Compound; System; Theory; Remark; Indium 3d5/2 core-electron binding energy shift (ΔCEBE) from the same level in the substrate [eV]
hydroxylated bixbyite In2O3(111), with 3.4 bridging OH per nm²; "surface In atom (bonded to 5 O; 1.4 Å below the adsorbate-free surface's top heavy atom) beside the adsorbed product of the step O-InMe2* + O3 → O-InMe(CH2-OOOH)* (earlier: InMe3 binds at O-H and loses Me as CH4), coverage 0.56 per nm²"; HSE06 ΔSCF on r2SCAN+rVV10 geometries; "its lab check passed, but had no case like this; the product may have lower forms"; 0.44